Task: estimate the r2SCAN+U ΔSCF, scaled to measurement result for Br8 Cl2 Sr5 (P4/n).
Answer: estimated E$_{abs}$ (Eu²⁺, lowest 4f→5d) 3.05 eV

Task: estimate the r²SCAN result for Ag5 Ba2 Cs1 Pt1 (P$\bar{6}$m2).
Answer: average volume per atom 30.8 Å³/atom

Q: What does r²SCAN give for the (101) surface of NiPtGe (P4/nmm) (no spin)?
A: The work function is 4.85 eV.

Q: What does r²SCAN give for H2 P2 Zn1 (C2)?
A: The calculated bandgap energy is 1.86 eV.

Q: What does r2SCAN+rVV10 give for ThCoSn (P-62m)?
A: The average volume per atom is 20.8 Å³/atom.

Task: estimate the r²SCAN result for a (010)-oriented surface of beta-tungsten monoboride (Cmcm).
Answer: E$_{surf}$ 2.61 J/m2

Q: What does r2SCAN+rVV10, averaged at 300 K give for TlSbF$_6$ (thallium(I) hexafluoroantimonate) (R$\bar{3}$)?
A: The mean hole effective mass m$_h$* is 4.63 m0.

Task: estimate the r²SCAN result for a (001)-oriented surface of Au4 Ba1 Sc4 (P4/nmm).
Answer: work function 1.87 eV

Q: What does HSE06 multiphonon capture (equal parabolas, linear coupling) plus radiative capture give for Al$_{15}$Ga$_{18}$In$_3$N$_{36}$:Mg?
A: The log10 of the hole-capture rate coefficient is -4.33 cm³/s.

Task: estimate the r²SCAN result for NaSnF$_3$ (sodium tin trifluoride) (Pnma).
Answer: magnetization M 0.00 μ_B/atom

Q: What does r²SCAN give for Zr3N4 (P21/m)?
A: The crystallographic density D$_x$ is 5.56 g cm⁻³ and the atomisation energy per atom is 6.91 eV atom⁻¹.
Experimentally, Zr3N4 (phase not stated) has a density of 5.9 g/cm³.

Q: What does HSE06 momentum matrix elements and transition energies give for Al$_8$Ga$_{28}$N$_{36}$:As?
A: The radiative electron capture coefficient is 5.29 10⁻¹³ cm³/s.